Simulation summary

formula & symmetry & case & theory & result \\
\hline
Ni₂Sn₃ & P3̄m1, no. 164 & fixed Ni₂In₃ cell & DFT-r2SCAN & mean nearest-neighbor separation 2.616 Å; average distance from the Sn site to its first coordination shell 2.846 Å \\
In₄NAs₂P & R3m, no. 160 & - & DFT-PBEsol & K0 66 GPa \\
BeCdPb₂Bi₄ & I4̄, no. 82 & - & PET-OMat-S (machine-learned potential) & Hill shear modulus 10.87 GPa; Young's modulus E in the Hill approximation 29.31 GPa; c11 39.85 GPa; c12 27.54 GPa; c13 27.99 GPa; c33 43.53 GPa \\
Hf4RhGa & P4/mmm & - & PBEsol+DMFT & maximum PM-phase persistent d-shell moment 0.050 μ_B; highest instantaneous on-site magnetic moment of the d electrons 1.223 μ_B; effective mass enhancement 1.018 \\